Calculated properties

Calculations on pseudomorphic Al on clean TiC(100) with rev-vdW-DF2 (remark: the same calculation in r2SCAN+rVV10 missed its lab check on wetting) yield a ΔE per atom for adding monolayer 1 from unstrained bulk metal (< 0 for wetting) of -0.39 eV, a layer-resolved formation energy per atom, ML 2, relative to unstrained bulk metal of -0.11 eV, a layer-resolved formation energy per atom, ML 3, relative to unstrained bulk metal of 0.27 eV, an areal energy cost of depositing the first monolayer from the bulk metal (negative if favorable) of -0.67 J/m² and a per-atom atomization energy of the first adsorbed monolayer, to free atoms and the bare substrate of 3.74 eV.
Calculations on the polar Pca2₁ phase of Hf0.5Zr0.5O2 with 6.25 cat.% Ga and compensating vacancies on 1.56% of O sites ((111) thin film under +2% biaxial strain, one quasirandom Hf15Zr15Ga2O63 supercell) with GGA-PBEsol (remark: not checked against measurements) yield a direction-averaged clamped-strain static permittivity of 27.8, an ε_⊥ (static, normal to the film plane, fixed strain) of 28.0, a ⟨ε_∞⟩ of 5.25, a static dielectric constant along the long a axis at fixed strain of 22.0, a b-axis static k value at fixed strain of 29.9 and an ε_33^S (static, polar axis c) of 31.5.
With scalar-relativistic r²SCAN, we obtain for an isolated system of one neutral boron atom and one neutral antimony atom (lowest-lying electronic state obtained) a highest occupied one-electron energy level at an internuclear separation of 1.5 Å of -6.60 eV, a highest occupied one-electron energy level at an internuclear separation of 1.6 Å of -6.36 eV, a highest occupied one-electron energy level at an internuclear separation of 1.8 Å of -5.88 eV and a highest occupied one-electron energy level at an internuclear separation of 2 Å of -5.54 eV.
With r²SCAN+rVV10, we obtain for one In atom on free-standing graphene with a divacancy rebuilt as three pentagons and three heptagons (where it lands) (remark: this method missed its lab check) a magnitude of z relative to the sheet midplane of 2.39 Å.
With HSE, we obtain for Sn on Si's site in alpha-quartz SiO2 [P3221] (charge -1, spin 1/2, about C1 symmetry, nucleus: O with 2 Si at 1.60 to 1.64 Å, 3.31 Å from the atom with the most spin) (remark: a lower, rearranged state exists) an a_iso(¹⁷O) of -16.1 MHz, an anisotropic ¹⁷O hyperfine coupling constant b (A∥ = a + 2b) of -1.27 MHz, an oxygen-17 quadrupole coupling constant (QCC) of -5.53 MHz, a quadrupole asymmetry parameter of 0.18, a ∫(ρ↑ − ρ↓) dV over the atom's Voronoi cell of 0.028 electrons and a l = 0 projected spin population in the atom's PAW sphere of 0.002 electrons.
Calculations on a pair made of the N vacancy and Si-site Al in sinoite (Si2N2O) (charge +1, spin 1/2, about C1 symmetry, nucleus: N with 3 Si at 1.69 to 1.74 Å, 1.69 Å from the atom with the most spin) with HSE (remark: this charge is never the stable one; not fully relaxed) yield an atomic p spin population ρ_p (PAW sphere) of 0.034 electrons.
Calculations on near-interfacial oxygen vacancy in the Al2O3/Al0.25Ga0.75N(0001) system (a-Al2O3/Al0.25Ga0.75N(000-1) N-face, interface 2, 1.1 Å into the a-Al2O3, site bonded to 3 Al, E_F = E_VBM(Al0.25Ga0.75N), O2 molecule reference) with HISS (remark: one site in one model; the defect moves or rebonds away from this site; not checked against measurements) yield a formation energy of the defect with charge q = +1 of 4.36 eV, a formation energy of the defect with charge q = 0 of 6.31 eV and a formation energy of the defect with charge q = -1 of 10.80 eV.
Calculations on an O atom (bonded to 2 Ga and 1 Zn; 2.90 Å from the defect) at an O vacancy holding one H (charge -1; as H on metal; the missing O was bonded to 2 In, 1 Ga and 1 Zn; nearest metals Ga at 1.7 Å, Zn at 2.6 Å, In at 2.6 Å, In at 3.0 Å and Zn at 3.4 Å) in low-density a-InGaZnO4 (ρ = 4.75 g/cm³) with r²SCAN (remark: such values missed their lab check; a learned potential made the glass; it may ionize in a larger cell; metals trap two of the electrons, and in HSE06 such forms are almost never as stable as charge +1; includes a lasting rearrangement of the glass) yield a ¹⁷O quadrupole coupling C_Q (eQV_zz/h) of 5.29 MHz and a η (EFG) of 0.55.